Computed values

Ag<sub>2</sub>GaBO<sub>4</sub> (space group I-4, #82)
functional: HSE03
V/N: 11.3 Å³/atom

Y2GeAs, (010) film, about 11 Å thick (on the ordered crystal's own axes), with Lu for the outermost Y
functional: DFT-PBEsol
WF: 4.19 eV

NaLaNiWO<sub>6</sub> (space group P2<sub>1</sub>/m, #11), neutral O vacancy (V<sub>O</sub>) (site 2 of 4), 40-atom cell
functional: BEEF-vdW
net μ<sub>spin</sub> per cell: 5.999 μ_B
largest atomic spin magnetic moment: 1.482 μ_B

MgZn<sub>5</sub>S<sub>4</sub>Se<sub>2</sub> (space group P3m1, #156)
functional: DFT-HSE06
computed maximum gap around the Fermi energy: 2.800 eV
computed HOMO-LUMO energy gap ΔE<sub>HL</sub>: 2.800 eV

Y3NiGa3Si2 (space group P-62m), (10-10) surface, 11.8 Å film
functional: DFT-PBEsol
electronic density of states near the Fermi level (within about 0.2 eV): 0.356 states/eV per atom

ZrSn<sub>2</sub>Se<sub>6</sub>, substitutional Sb impurity at the Se site (Sb<sub>Se</sub>) in a sheet, 1 in 24
functional: DFT-PBEsol
substitution energy: 0.71 eV

Ti<sub>6</sub>Ir<sub>7</sub>Al<sub>16</sub> (space group Fm-3m, #225), substitutional Au impurity at the Ti site (Au<sub>Ti</sub>), 1 in 6
functional: DFT-r2SCAN
electronic density of states near the Fermi level (within about 0.4 eV): 0.513 states/eV per atom

Nb<sub>2</sub>PtNi (space group I4/mmm, #139), neutral Nb vacancy (V<sub>Nb</sub>), 36-atom cell
functional: DFT-PBEsol
electronic density of states near the Fermi level (within about 0.4 eV): 0.806 states/eV per atom

BaMgPt<sub>2</sub>Zn (space group I-4m2, #119)
functional: DFT-r2SCAN
lattice parameter a: 4.316 Å
c-axis length: 11.61 Å

ScSbO<sub>4</sub> (space group I4<sub>1</sub>md, #109), substitutional Sn impurity at the Sb site (Sn<sub>Sb</sub>), 1 in 4
functional: DFT-r2SCAN
lattice parameter a: 6.714 Å
c-axis length: 6.406 Å
average distance from the dopant site to its 6 nearest neighbors: 2.070 Å
volume change per atom: 1.165 %

K<sub>2</sub>PuCl<sub>6</sub> (space group C2/m, #12), substitutional F impurity at the Cl site (F<sub>Cl</sub>) (2-fold site), 1 in 24
functional: DFT-HSE06
net μ<sub>spin</sub> per cell: 16 μ_B
largest atomic spin magnetic moment: 4.250 μ_B

Sr<sub>7</sub>TaO<sub>8</sub> (space group I4/mmm, #139), far pair
functional: DFT-r2SCAN
remark: doubtful: it includes the strain energy of another functional's geometry
defect pairing energy (negative when pairing is favourable): -1.861 eV